copper (space group Fm-3m), brittle cleavage along a (111) sheet of Sn solutes occupying Cu lattice sites, Γ_Sn = 2.01 nm⁻² (1 per 9 primitive 2D cells), cell charge q = 0, cleaved between atomic planes spaced by 2.06 Å / r2SCAN (remark: not checked against measurements) / rigid ΔW_sep per Sn atom (doped minus pure crystal) -1.12 eV / critical cleavage stress σ_c for rigid separation 20.0 GPa / relative change in maximum cleavage stress compared with the pristine crystal -9.9 %